DFT results

Compound & Space group & Case & Theory & Remark & ⁶⁷Zn A-tensor principal value closest to zero [MHz] & Intermediate-magnitude principal value of the ⁶⁷Zn hyperfine tensor [MHz] & ⁶⁷Zn principal hyperfine coupling constant (largest in magnitude) [MHz] \\
\hline
wurtzite ZnO & P63mc & Ru on Zn's site, charge +1, spin 5/2, about C3v symmetry, nucleus: Zn with 4 O at 1.95 to 2.02 Å, 3.29 Å from the atom with the most spin, mean of 3 alike & hybrid DFT (HSE06) & the isotropic part lacks core polarization & -0.08 & 0.22 & 0.65 \\